Calculated properties

Within LDA, perovskite-type LaScO3 (epitaxial (001) film at +2% misfit strain, P21/m symmetry, a_pc ≤ b_pc, single-domain state at 0 K, strain held fixed) (remark: not checked against measurements) is found to have a secant permittivity along the film normal between ±1 MV/cm of 28.1, a change in out-of-plane polarization from 0 to 1 MV/cm of 2.40 μC/cm2 and an out-of-plane energy storage density at 1 MV/cm of 1.20 J/cm³.
Ga-doped rutile TiO2 with 2 Ga replacing Ti and 1 O vacancy per 8 formula units ((110) layer lattice-matched by strain to IrO2, lowest in energy of the arrangements tried, space group P1, parent rutile cell axes with a ≤ b, single domain under constant strain at 0 K) was studied in r2SCAN+rVV10 with PBEsol's Born charges and ε∞ (remark: this method missed its lab check; for one orientation of the dopants; the cell is polar, so this may be a frozen ferroelectric's response; undoped rutile TiO2 comes out much too soft), where its secant permittivity along the film normal between ±1 MV/cm equals 84.5, its change in out-of-plane polarization from 0 to 1 MV/cm, for the stiffer sign of the field equals 6.06 μC/cm2 and its energy-storage density W at 1 MV/cm normal to the film in the stiffer sense equals 2.93 J/cm³.
Within LDA, the 4-formula-unit SrTiO3 perovskite supercell with 1 La substituted for Sr and 1 Al for Ti (single-domain (001) film at 0 K, biaxial strain of -1%, lowest-energy atomic arrangement found, space group P2, pseudocubic basis with a ≤ b, constant-strain values) (remark: the same calculation in r2SCAN+rVV10 missed its lab check; for one orientation of the dopants; omits the quantum motion that keeps real SrTiO3 non-polar) is found to have a secant permittivity along the film normal between ±1 MV/cm of 57.4, a change in out-of-plane polarization from 0 to 1 MV/cm, for the stiffer sign of the field of 4.97 μC/cm2 and an energy-storage density W at 1 MV/cm normal to the film in the stiffer sense of 2.44 J/cm³.
Within r2SCAN+rVV10 with PBEsol's Born charges and ε∞, perovskite-type PbTiO3 ((001) film at +1% biaxial strain, space group Amm2, pseudocubic axes a ≤ b, single domain at 0 K and fixed strain) (remark: this method missed its lab check; the cell is polar, so this may be a frozen ferroelectric's response) is found to have a secant permittivity along the film normal between ±1 MV/cm of 172, a change in out-of-plane polarization from 0 to 1 MV/cm of 15.15 μC/cm2 and an out-of-plane energy storage density at 1 MV/cm of 7.34 J/cm³.
Within PBEsol, perovskite-type SrTiO3 ((001) film at +0.5% biaxial strain, space group Ima2, pseudocubic axes a ≤ b, single domain at 0 K and fixed strain) (remark: the same calculation in r2SCAN+rVV10 missed its lab check; the cell is polar, so this may be a frozen ferroelectric's response; its symmetry isn't settled; omits the quantum motion that keeps real SrTiO3 non-polar) is found to have a secant permittivity along the film normal between ±1 MV/cm of 203, a change in out-of-plane polarization from 0 to 1 MV/cm of 17.89 μC/cm2 and an out-of-plane energy storage density at 1 MV/cm of 5.77 J/cm³.
Within PBEsol, anatase-structured TiO2 ((001) film strained 50% of the way to the lattice of SrVO3, space group I41/amd, the ideal anatase cell's axes a ≤ b, single domain at 0 K and fixed strain) (remark: the same calculation in r2SCAN+rVV10 missed its lab check) is found to have a secant permittivity along the film normal between ±1 MV/cm of 29.4, a change in out-of-plane polarization from 0 to 1 MV/cm of 2.52 μC/cm2 and an out-of-plane energy storage density at 1 MV/cm of 1.26 J/cm³.
Within PBEsol, the 8-formula-unit SrTiO3 perovskite supercell with 1 In substituted for Ti and 1 F for O (0 K clamped monodomain response, lowest-energy atomic arrangement found, zero-stress geometry in P1, axes a_pc ≤ b_pc ≤ c_pc) (remark: the same calculation in r2SCAN+rVV10 missed its lab check; seems to include a switch that may be irreversible; the cell is polar, so this may be a frozen ferroelectric's response; omits the quantum motion that keeps real SrTiO3 non-polar) is found to have an effective dielectric constant along the a axis over a ±1 MV/cm field range of 207, an induced polarization P_ind (1 MV/cm, E ∥ a, stiffer sense) of 6.91 μC/cm2, an energy storage density at 1 MV/cm along the a axis, in the stiffer sense of 3.08 J/cm³, an induced polarization P_ind (1 MV/cm, E ∥ a, softer sense) of 29.53 μC/cm2 and a dielectric energy density under 1 MV/cm applied in the more polarizable sense along a of 4.98 J/cm³.
anatase TiO2 ((101) film at +0.5% biaxial strain, space group C2/m, the ideal anatase cell's axes, single domain at 0 K and fixed strain) was studied in r2SCAN+rVV10 with PBEsol's Born charges and ε∞ (remark: this method missed its lab check), where its secant permittivity along the film normal between ±1 MV/cm equals 51.2, its change in out-of-plane polarization from 0 to 1 MV/cm equals 4.44 μC/cm2 and its out-of-plane energy storage density at 1 MV/cm equals 2.22 J/cm³.
perovskite BaTiO3 with 1 Ca for Ti and 1 O vacancy in 8 formula units (lowest arrangement found, stress-free, space group P1, pseudocubic axes a ≤ b ≤ c, single domain at 0 K and fixed strain) was studied in PBEsol (remark: the same calculation in r2SCAN+rVV10 missed its lab check; a lower form of the perovskite cell exists; functionals give different space groups; seems to include a switch that may be irreversible; the cell is polar, so this may be a frozen ferroelectric's response), where its effective dielectric constant along the a axis over a ±1 MV/cm field range equals 138, its induced polarization P_ind (1 MV/cm, E ∥ a, stiffer sense) equals 10.35 μC/cm2, its energy storage density at 1 MV/cm along the a axis, in the stiffer sense equals 3.46 J/cm³, its induced polarization P_ind (1 MV/cm, E ∥ a, softer sense) equals 13.98 μC/cm2 and its dielectric energy density under 1 MV/cm applied in the more polarizable sense along a equals 3.65 J/cm³.
Within r2SCAN+rVV10 with PBEsol's Born charges and ε∞, anatase TiO2 with 1 Mg_Ti + 1 Mg_i per 16 f.u. (lowest arrangement found, stress-free, space group Pmm2, the ideal anatase cell's axes a ≤ b, single domain at 0 K and fixed strain) (remark: this method missed its lab check; the cell is polar, so this may be a frozen ferroelectric's response) is found to have an effective dielectric constant along the a axis over a ±1 MV/cm field range of 74.4, a P_ind along a at 1 MV/cm of 6.50 μC/cm2 and an energy-storage density W at E = 1 MV/cm (E ∥ a) of 3.05 J/cm³.
Within PBEsol, Gd/Ta co-substituted anatase TiO2 with 1 Gd and 1 Ta on the Ti sublattice per 8 f.u. (minimum-energy configuration among those examined, no residual stress, sp. gr. P1, anatase parent-cell axes (a ≤ b), monodomain at constant strain and 0 K) (remark: the same calculation in r2SCAN+rVV10 missed its lab check; seems to include a switch that may be irreversible; the cell is polar, so this may be a frozen ferroelectric's response) is found to have a dielectric constant along b between fields of ±1 MV/cm of 105, a P_ind along b (E = 1 MV/cm, stiffer sense) of 4.61 μC/cm2, an energy-storage density W at E = 1 MV/cm (E ∥ b, stiffer polarity) of 2.26 J/cm³, a field-induced polarization at 1 MV/cm along b in the softer sense of 13.86 μC/cm2 and a b-axis energy storage density (ESD) at 1 MV/cm in the softer sense of 2.50 J/cm³.
Sc-doped rutile TiO2 with 2 Sc replacing Ti and 1 O vacancy per 8 formula units (Imm2 configuration, lowest in energy of those found, (110) film with biaxial strain η = -2%, axes in the ideal rutile setting, b ≥ a, single domain at T = 0 K and constant strain) was studied in PBEsol (remark: the same calculation in r2SCAN+rVV10 missed its lab check; for one orientation of the dopants; undoped rutile TiO2 comes out much too soft), where its secant permittivity along the film normal between ±1 MV/cm equals 17.8, its change in out-of-plane polarization from 0 to 1 MV/cm, for the stiffer sign of the field equals 1.48 μC/cm2 and its energy-storage density W at 1 MV/cm normal to the film in the stiffer sense equals 0.74 J/cm³.
Within PBEsol, BaTiO3 (perovskite, 8 f.u. cell, 6 Hf in place of Ti) (monodomain at 0 K and constant strain, one unstressed quasi-random configuration, SG P4mm, pseudocubic lattice parameters a ≤ b ≤ c) (remark: not checked against measurements; the cell is polar, so this may be a frozen ferroelectric's response; its symmetry isn't settled) is found to have a dielectric constant along b between fields of ±1 MV/cm of 77.1, a field-induced polarization along b at 1 MV/cm of 6.74 μC/cm2 and a stored energy density ∫E dP from 0 to 1 MV/cm along b of 3.20 J/cm³.
Al-doped rutile TiO2 with 1 Al replacing Ti and 1 interstitial H per 8 formula units (lowest-energy configuration sampled, (110) thin film at +2% biaxial epitaxial strain, space group P1, axes referred to ideal rutile with a ≤ b, monodomain at 0 K and constant strain) was studied in PBEsol (remark: the same calculation in r2SCAN+rVV10 missed its lab check; the cell is polar, so this may be a frozen ferroelectric's response; undoped rutile TiO2 comes out much too soft), where its secant permittivity along the film normal between ±1 MV/cm equals 94.4, its change in out-of-plane polarization from 0 to 1 MV/cm, for the stiffer sign of the field equals 7.35 μC/cm2 and its energy-storage density W at 1 MV/cm normal to the film in the stiffer sense equals 3.38 J/cm³.
perovskite SrHfO3 with 2 Nb for Hf and 1 Sr vacancy in 8 formula units (lowest arrangement found, stress-free, space group P1, pseudocubic axes a ≤ b ≤ c, single domain at 0 K and fixed strain) was studied in PBEsol (remark: not checked against measurements; the cell is polar, so this may be a frozen ferroelectric's response), where its dielectric constant along b between fields of ±1 MV/cm equals 46.8, its P_ind along b (E = 1 MV/cm, stiffer sense) equals 4.03 μC/cm2, its energy-storage density W at E = 1 MV/cm (E ∥ b, stiffer polarity) equals 2.00 J/cm³, its field-induced polarization at 1 MV/cm along b in the softer sense equals 4.08 μC/cm2 and its b-axis energy storage density (ESD) at 1 MV/cm in the softer sense equals 2.04 J/cm³.
the 8-formula-unit SrHfO3 perovskite supercell with 1 Y substituted for Hf and 1 F for O (0 K clamped monodomain response, lowest-energy atomic arrangement found, zero-stress geometry in P1, axes a_pc ≤ b_pc ≤ c_pc) was studied in r2SCAN+rVV10 with PBEsol's Born charges and ε∞ (remark: not checked against measurements), where its effective dielectric constant along the a axis over a ±1 MV/cm field range equals 29.0, its induced polarization P_ind (1 MV/cm, E ∥ a, stiffer sense) equals 2.48 μC/cm2, its energy storage density at 1 MV/cm along the a axis, in the stiffer sense equals 1.24 J/cm³, its induced polarization P_ind (1 MV/cm, E ∥ a, softer sense) equals 2.49 μC/cm2 and its dielectric energy density under 1 MV/cm applied in the more polarizable sense along a equals 1.24 J/cm³.